DFT results

BiAgCs2I6 (space group I4/m)
functional: r2SCAN+rVV10
magnetic moment: 0.00 μB per atom

CuNaTe (space group P63/mmc)
functional: r2SCAN+rVV10
ρ_calc: 5.10 g cm⁻³
E_hull (compound itself excluded from the hull): 24 meV atom⁻¹
cohesive energy per atom: 3.16 eV/atom

ScCuSn (space group P63mc)
functional: HSE06
ρ_calc: 6.56 g cm⁻³
E_hull (compound itself excluded from the hull): -116 meV atom⁻¹

NaGeP (space group R3m)
functional: r2SCAN
ΔH_f: -0.34 eV/atom

GaSr2GeP (space group P21/m)
functional: r2SCAN+rVV10
ΔH_f: -0.87 eV/atom

Be2Nb3 (space group P4/mbm)
functional: isotropic Eliashberg theory in PBEsol
superconducting T_c within the isotropic approximation to Eliashberg theory: 5.7 K
expt.: superconducting temperature = 2.3 K (tetragonal)

OsSrO3 (space group Pnma)
functional: r2SCAN, from the optical spectrum
plasma frequency ω_p of the free electrons: 3.16 eV

Cs2GeF6 (space group Fm-3m)
functional: HSE06
computed smallest direct gap: 8.75 eV

BeLi4P2 (space group P-4m2)
functional: a calculation of effective masses (r2SCAN on HSE06's structure, without spin-orbit coupling)
minimum eigenvalue of the hole effective-mass tensor: 0.35 m_0
hole effective mass in the heaviest direction: 0.82 m_0
VB1–VB2 splitting at the VBM: 1.54 eV
closest approach in energy of the next band to the lowest conduction band in the vicinity of the CBM: 0.00 eV
minimum splitting between the top two valence bands near the VBM: 0.00 eV

Y4MgGe3 (space group P-31m)
functional: r2SCAN
magnetic moment: 0.00 μB per atom

ScNiO3 (space group R3)
functional: r2SCAN+U
Γ-point spin-phonon shift: 66 cm⁻¹
lowest Γ-point optical phonon frequency across both magnetic orders: 198 cm⁻¹

Cu5LaPO (space group I4/mmm)
functional: r2SCAN+rVV10
computed E_gap: 0.00 eV

AlBiSCl4 (space group I-4)
functional: r2SCAN+rVV10
ρ_calc: 3.56 g cm⁻³
E_hull (compound itself excluded from the hull): 6 meV atom⁻¹
cohesive energy per atom: 3.50 eV/atom

Mg2LaI7 (space group P21/m)
functional: HSE06+D3
computed E_gap: 2.82 eV

Sn4Cu3Rh8Ti (space group Pm-3m)
functional: r2SCAN
ρ_calc: 10.76 g cm⁻³
E_hull (compound itself excluded from the hull): -10 meV atom⁻¹
cohesive energy per atom: 5.01 eV/atom
DOS(E_F): 0.25 per eV per atom

Ru2Ca (space group Fd-3m)
functional: r2SCAN
volume per atom: 17.9 A^3/atom